DFT results

* rhombohedral alite (Ca3SiO5): DFT-r2SCAN (remark: signs depend on the cell's orientation) d15 3.2 pC/N, d22 1.2 pC/N, d31 2.3 pC/N, d33 -5.6 pC/N